Simulation summary

Compound & Case & Theory & Remark & Harm. freq. [1/cm] \\
\hline
α-cristobalite SiO2(101) with 4.9 single silanols per nm² & band of the rock of CH2 bonded to C and N (mixed with the rock of CH3 bonded to C; the 2nd highest in wavenumber of 3 such; one mode per cell) at the reacting site after the step O-H* + Hf(NEt2)4 → O-Hf(NEt2)3* + HNEt2, 1.6 nm² cell & rev-vdW-DF2 & such values missed their lab check in r2SCAN+rVV10; the product may have lower forms & 1115 \\